Simulation summary

Compound, Symmetry, Case, Method, Remark, Highest-frequency Γ mode without LO–TO splitting [cm⁻¹]
ordered LiCl₀.₇₅Br₀.₂₅, "Pm-3m, #221", "ε_biax = +2.4% in the (001) plane, all other strains zero", r2SCAN meta-GGA, without LO-TO splitting, 294